Computed values

compound & space group & method & ε$_{inf}$ & ionic contribution to the dielectric constant & RI & birefringence Δn & reflectivity below the band gap & electronic polarisability [Å³ per formula unit] \\
\hline
Sr$_4$Te$_2$SeS & P2/m & r²SCAN and r²SCAN+rVV10 & 5.02 & 5.56 & 2.24 & 0.013 & 0.147 & 35.8 \\